DFT results

- monoclinic Pd₃Au₂SnAs₂ (palladium gold tin arsenide) (Cm): DFT (PBEsol) mean distance from Au to its 9 nearest neighbours 2.854 Å, mean distance from Pd to its 9 nearest neighbours 2.760 Å
- monoclinic In₄AgAu₇Bi₂Sb₂ (Cm): r2SCAN meta-GGA mean distance from Au to its 9 nearest neighbours 2.991 Å, mean distance from Ag to its 9 nearest neighbours 2.997 Å